[LDA] tetragonal Pd₂NiAu (P4/mmm, #123), Ag-for-Au substitution, with 25% silver: density of states within about 0.4 eV of the Fermi level = 1.207 states/eV per atom, spin polarisation near the Fermi level = -48.23 %, net spin moment of the cell = 5.273 μB, largest spin moment on one atom = 0.873 μB
[WC] tetragonal Nb₄AlB (P4/mcc, #124): density of states within about 0.4 eV of the Fermi level = 0.584 states/eV per atom